First-principles data

Formula & Space group & System & Functional & Remark & Result \\
\hline
LuTi2N2 & Immm & (103) surface & DFT (PBEsol) & - & surface energy 1.60 J/m2 \\
Ag₃PdIn₂(SO₄)₆ & P-1 & - & r²SCANh & - & density 4.31 g/cm³; energy above competing phases 7 meV/atom \\
YSGG & Ia-3d & - & DFT (PBEsol) & - & volume 12.0 Å³/atom \\
La₅Se₇ & C2/m & - & r2SCAN meta-GGA & - & density 5.67 g/cm³; energy above competing phases 22 meV/atom; cohesive energy 5.42 eV/atom; states at Fermi level 0.16 per eV per atom \\
Mg₅Zn₃O₈ & P4/mmm & - & r²SCAN, Reuss's bound at 300 K & - & Reuss bulk modulus at 300 K by r2SCAN 166.8 GPa \\
LaPd5Hg2 & I4/mmm & (114) surface & r2SCAN meta-GGA & - & surface energy 0.93 J/m2 \\
K2Li2BaNiAs2S2 & Pmma & - & r2SCAN meta-GGA & - & density 3.52 g/cm³; energy above competing phases 53 meV/atom; cohesive energy 3.47 eV/atom \\
Ta₂₀N₁₉ & R-3m & compare: mixture & DFT-LDA & - & volume in LDA 10.61 Å³ per atom; formation energy in LDA -1.496 eV per atom \\
MgZn₃O₄ & Pmn2₁ & (0 1 0) facet, slab: large & the study of adsorption in HSE06+D4 (starting from r²SCAN's structures) & at this coverage & adsorption energy of H by HSE06+D4 0.32 eV \\
iridium & C2/m & - & r2SCAN meta-GGA & - & mean surface energy of the equilibrium shape 2.07 J/m²; share of the equilibrium shape on its main form of face 46 %; flatness of the equilibrium shape 1.81; elongation of the equilibrium shape 1.07 \\
sodium strontium orthoborate & P2₁/c & interstitial H (Hᵢ) & the study of a defect in DD-RSH-CAM (on r²SCAN's structures) & - & interstitial hydrogen's donor level below the conduction-band bottom, by DD-RSH-CAM 2.95 eV; defect's acceptor level by DD-RSH-CAM, above the valence-band top 5.04 eV; defect's deepest level by DD-RSH-CAM, from the nearer band edge 2.95 eV \\
U₃Hf₅C₈ & C2/m & - & r2SCAN meta-GGA & - & formation energy -0.74 eV/atom \\
LiCa₃CuO₆ & R-3c & - & r2SCAN meta-GGA & - & net magnetic moment 0.00 μB/atom \\
Ca₂Cu₂Ga & Immm & (1 1 0) facet & r2SCAN meta-GGA & - & work function 2.53 eV \\
Ag₂Al₂HTe₄ & I222 & no spin & r²SCAN+rVV10 & - & volume 25.5 Å³/atom \\
Pd₅Tl₃ & C2/c & (1 0 0) facet & r2SCAN meta-GGA & - & surface energy 0.97 J/m2 \\